Calculated properties

Calculations on NiPb2 in I4/mcm with r2SCAN yield a density ρ of 12.14 g/cc, a decomposition energy (negative if stable) of 144 meV per atom, a cohesive energy of 3.28 eV atom⁻¹ and a total density of states (TDOS) at E_F of 0.64 per eV per atom.
Calculations on Mg2P2Se6 in C2/m with HSE06 yield a calculated VBM–CBM gap of 3.03 eV.
Calculations on Ca3ZnO4 in P3121 with r2SCAN yield an enthalpy of formation of -2.79 eV atom⁻¹.
With r2SCAN, we obtain for Li2Sc2Hf5N8 in P-3m1 (face: (0 1 5)) a mean surface energy of the equilibrium morphology of 0.78 J m⁻², a largest {hkl} Wulff area fraction of 65 %, a flatness of the minimum-surface-energy crystal shape of 4.29, a degree of elongation of the equilibrium particle shape of 1, a sphericity of the equilibrium crystal shape of 0.62 and a nanoparticle formation energy (size 5 nm) of -1.730 eV atom⁻¹.
With r2SCAN+rVV10, we obtain for Nb4XeF22 in P1 a volume of 15.3 Å3/atom.
Calculations on Al3BN4 in Pc with r2SCAN yield a density ρ of 3.19 g/cc and a cohesive energy of 5.86 eV atom⁻¹.
With r2SCAN, we obtain for NaNbN2 in R32 a modulus of rigidity of 29 GPa and a Young's modulus E of 76 GPa.
Calculations on ScZr19Sb12N3Br in P312 with r2SCAN yield an enthalpy of formation of -1.01 eV atom⁻¹.